First-principles data

Task: estimate the r2SCAN meta-GGA result for K2Th2O5 (space group C2/m, #12).
Answer: shear modulus 25 GPa and Young modulus 67 GPa